Computed values

RaRuO3 (Pm-3m); DFT-r2SCAN; computed bandgap energy: 0.00 eV
Ag2IrO4 (C2/m), neutral O vacancy, O-rich; DFT-r2SCAN; defect formation enthalpy ΔHf: 1.75 eV